{"compound": "ZnSnSe", "space_group": "P3m1", "system": "on the lattice of HgSnSe", "method": "PBEsol", "remark": "without LO-TO splitting", "highest-frequency Γ mode without LO–TO splitting [1/cm]": 113}